Mn2FeGaO5 (No. 194) by DFT (r2SCAN) -> magnetic moment 0.00 μB/atom
WMo (No. 40), +1.2% uniaxial strain along [010] by TPSS -> computed bandgap energy 0.00 eV